1. Hg$_{3}$ZnSeTe$_{3}$ (Pmm2), +2.4% (001) biaxial strain: HISS volume 32.0 Å³ per atom
2. RuCu (P4/mmm): GGA-PBEsol volume 12.5 Å³ per atom
3. TaZr$_{2}$CN$_{2}$ (Imm2): TM volume 11.7 Å³ per atom
4. Ni$_{4}$TeS$_{3}$ (Pm): r2SCAN+rVV10 volume 17.1 Å³ per atom